W-site Ru at the symmetric tilt grain boundary with (112) boundary plane and [1-10] tilt axis in C11b WSi2, one solute atom per 0.82 nm² by RPBE (remark: not checked against measurements) → energy of the solute at its most stable segregation site minus that on a substitutional site in bulk WSi2 -0.36 eV